Calculated properties

mTASK predicts that Bi4As2S3 (space group No. 164) has an electron effective mass of 0.15 m_e.
PET-MAD-S 1.6 (machine-learned potential) predicts that Nb8Mo6FeNi (space group Fmmm) (at 12 GPa) has a volume of 15.2 Å³/atom.
PBEsol gives Sr2ScIn3O8 (space group No. 166) an electron effective mass of 0.32 m_e.
r2SCAN+SOC predicts that Bi4SeS2 (space group No. 166) has a density of states within about 0.2 eV of the Fermi level of 0.147 states/eV per atom.
r2SCAN gives Ta2Pd3Pt3 (space group No. 47) a formation energy of -0.65 eV/atom.
WC gives Ti2TaAl3 (space group No. 65) a density of states within about 0.2 eV of the Fermi level of 0.676 states/eV per atom.
HSE06 predicts that Y2Hg2In (space group No. 127) has a density of states within about 0.2 eV of the Fermi level of 0.462 states/eV per atom.
BEEF-vdW predicts that CoPSe4 (space group No. 12) has a calculated smallest direct gap of 0.367 eV.
r2SCAN+rVV10 gives Mn2Ga2S5 (space group P-3m1) (spins alternating (11-20) planes) a density of 3.818 g/cm³ and a mean distance to the nearest neighbour of 2.341 Å. Experimentally, Mn2Ga2S5 (trigonal, P-3m1) has a density of 3.73 g/cm³.
PBEsol predicts that BaCe4Y4 (space group No. 139) has a volume of 30.1 Å³/atom.
r2SCAN gives V2Ti3Si4 (space group P21/c) (-0.75% biaxial strain in the (001) plane) a volume of 14.2 Å³/atom.
r2SCAN predicts that Zr2Sn2S7Se (space group No. 8) has a lattice constant a of 12.89 Å, a lattice constant b of 7.441 Å, a lattice constant c of 7.343 Å, a density of 4.121 g/cm³, a mean distance to the nearest neighbour of 2.555 Å and a β of the conventional cell of 124.2 °.